First-principles data

According to DFT (r2SCAN), Ca2NiCu3Si4 (P-4m2) has a mean atomic volume of 15.8 Å³/atom. According to hybrid DFT (HSE06), Cl12 Sr1 Ta2 (Pa-3) has a computed smallest valence-to-conduction band separation at the same k-point of 4.15 eV. At the DFT (r2SCAN) level, B1 Th2 (R-3m) shows an E_form of -0.07 eV per atom. According to r2SCAN+D4, Ag1 I4 La1 O12 (Cc) (remark: without LO-TO splitting) has a highest Γ-point phonon frequency of 838 cm⁻¹. According to r2SCAN+rVV10, Ag1 C2 I1 Lu4 (P-6m2) has a theoretical density of 10.00 g/cc, a formation energy with respect to competing phases of 23 meV per atom, a cohesive energy per atom of 5.46 eV per atom and a DOS(EF) of 0.34 per eV per atom. At the DFT (r2SCAN) level, Al3 F12 K1 Na2 (C2/m) shows a mean atomic volume of 14.4 Å³/atom. At the DFT (r2SCAN) level, Ga1 Ir1 La1 (I41md) shows a mean atomic volume of 22.5 Å³/atom. At the hybrid DFT (HSE06) level, Al1 Hg2 P1 Se2 (Cc) shows an E_form of -0.46 eV per atom.